1. tetragonal AlCoNiRu (P4/nmm, No. 129), 1/1 superlattice: PBEsol magnetic moment per atom 0.40 Bohr magnetons per atom
2. tetragonal AsMgPSi (P-4, No. 81), 2/2 superlattice: r2SCAN atomic volume 22.0 Å3/atom